Calculated properties

β-Si3N4(0001) with 6.0 NH2 and 6.0 NH per nm², gain peak (mostly the bend of NH bonded to two Si; the higher in wavenumber of 2 such) in the infrared difference spectrum (after less before, reacting groups only, field normal to the surface, 20 cm-1 line width) of the step Ru(chd)(CO)3 → Ru(chd)(CO)2* + CO (chd = 1,3-cyclohexadiene), 1.5 nm² cell | r2SCAN+rVV10 (remark: such values missed their lab check in r2SCAN+rVV10; the product may have lower forms) | vibrational frequency in the harmonic approximation: 1193 cm⁻¹
hydroxylated (101) face of α-cristobalite SiO₂ with 4.9 OH nm⁻² present as single silanols, band of the torsion of OH bonded to Si (one mode per cell) at the reacting site before the step O-Mo(NMe2)3* → O-MoH(NMe2)2* + MeN=CH2 (earlier: Mo(NMe2)4 binds at O-H and loses NMe2 as HNMe2), 1.6 nm² cell | rev-vdW-DF2 (remark: such values missed their lab check in r2SCAN+rVV10) | vibrational frequency in the harmonic approximation: 855 cm⁻¹
H-covered Si(110), band of the bend of GeH bonded to three Si (4 modes per cell) at the reacting site before the step H* + H* → H2(g) (at two top atoms that face each other across a trough (Ge-H and Ge-H)), 1.3 nm² cell | DFT-PBEsol | intensity-weighted average harmonic wavenumber: 548 cm⁻¹
Ir(111) with 0.25 ML of O in fcc hollows, (2×2), band of the bend of CH bonded to two C and Ru (the 6th highest in wavenumber of 6 such; 3 modes per cell) at the reacting site after the step Ru(EtCp)2 → C14H17Ru* + H* (Ru(EtCp)2 dissociates at a C-H bond of an ethyl's CH3), 1.0 nm² cell | rev-vdW-DF2 (remark: such values missed their lab check in r2SCAN+rVV10; the product may have lower forms) | intensity-weighted average harmonic wavenumber: 793 cm⁻¹
hexagonal La2O3 (space group P-3m1), Y on La's site next to interstitial O, charge -2, at a 4-fold site of O, C1 symmetry, local vibrational mode: the only one, mostly of atoms other than the defect's O | HSE06 at r2SCAN's lattice (remark: its lab check passed, but had no case like this; the structure may be metastable in r2SCAN) | vibrational frequency in the harmonic approximation: 594 cm⁻¹
AlN(101̄0) with all Al on-top sites singly occupied by OH and all N on-top sites by H, band of the torsion of OH bonded to Al (one mode per cell) at the reacting site after the step O-H* + SiMe3(NMe2) → O-SiMe3* + HNMe2, 0.9 nm² cell | DFT-PBEsol (remark: the product may have lower forms; less sure, as it couples to atoms that were held) | vibrational frequency in the harmonic approximation: 629 cm⁻¹
amorphous InGaZnO₄ with 6.9 OH/nm², band of the bend of OH bonded to Ga (mixed with the bend of OH bonded to two Zn; one mode per cell) at the reacting site before the step O-SiH2(NEt2)* + H2O → O-SiH2(OH)* + HNEt2 (earlier: SiH2(NEt2)2 binds at O-H and loses NEt2 as HNEt2), 1.2 nm² cell | rev-vdW-DF2 (remark: such values missed their lab check in r2SCAN+rVV10; one small patch, and a learned potential made the glass) | vibrational frequency in the harmonic approximation: 829 cm⁻¹
amorphous HfO₂ with 6.7 OH/nm², band of the bend of OH bonded to two Hf (the 4th highest in wavenumber of 6 such; 2 modes per cell), 1.2 nm² cell | rev-vdW-DF2 (remark: such values missed their lab check in r2SCAN+rVV10; one small patch, and a learned potential made the glass) | intensity-weighted average harmonic wavenumber: 729 cm⁻¹
uncovered (111) face of rhodium, band of the up-and-down vibration of H bonded to three Rh (one mode per cell) at the reacting site before the step Br* + H* → HBr (earlier: HBr dissociates at a bond to H), 1.0 nm² cell | rev-vdW-DF2 (remark: such values missed their lab check in r2SCAN+rVV10) | vibrational frequency in the harmonic approximation: 1115 cm⁻¹
hydroxylated α-Al₂O₃(0001) surface with 15.3 bridging OH groups per nm², band of the O-H stretch of OH bonded to two Al (3 modes per cell) at the reacting site after the step O-H* + HfI4 → O-HfI3* + HI, 1.4 nm² cell | r2SCAN+rVV10 (remark: such values missed their lab check in r2SCAN+rVV10; the product may have lower forms) | intensity-weighted average harmonic wavenumber: 3781 cm⁻¹ | anharmonic wavenumber ν̃_anh (Morse approximation): 3588 cm⁻¹ | harmonic freq. (deuterated, H → D): 2753 cm⁻¹
wurtzite GaN (space group P63mc), interstitial O, charge -2, C3v symmetry, local vibrational mode: the highest of 3 found about its light atoms, degenerate | RPBE at r2SCAN's lattice | vibrational frequency in the harmonic approximation: 852 cm⁻¹
beta-gallium oxide (space group #12), oxygen–germanium complex (Oᵢ–Ge_{Ga}), charge +1, at a 6-fold site of Ga and a 3-fold site of O, C1 symmetry, local vibrational mode: the only one, mainly a stretch of O-O | HSE06 at r2SCAN's lattice (remark: its lab check passed, but had no case like this) | vibrational frequency in the harmonic approximation: 1132 cm⁻¹